crystal & symmetry & system & theory & ¹⁷O A$_{iso}$ [MHz] & ¹⁷O anisotropic HFCC A$_{aniso}$ (A∥ = A$_{iso}$ + 2A_aniso) [MHz] & nuclear quadrupole coupling constant of ¹⁷O [MHz] & net spin within the atom's Voronoi cell [electrons] \\
\hline
monoclinic ZrO2 & P21/c & Au on Zr's site, charge -2, spin 1/2, about C1 symmetry, nucleus: O with 3 Zr at 2.15 to 2.22 Å and 1 Au at 2.22 Å, 2.22 Å from the atom with the most spin & PBEsol on HSE06 geometries & -64.2 & -20.0 & -2.96 & 0.129 \\